First-principles data

We ran DD-PBE0 on HSE06 geometries on the complex formed by Ge replacing Al and a native N interstitial in AlN (charge -1, spin 1/2, about Cs symmetry, nucleus: Al with 4 N at 1.89 to 1.91 Å, 2.72 Å from the atom with the most spin, mean of 2 alike) (remark: this charge is never the stable one) and found that its ²⁷Al CQ is -1.71 MHz and its integrated spin magnetization in the atom's Voronoi volume is 0.043 electrons.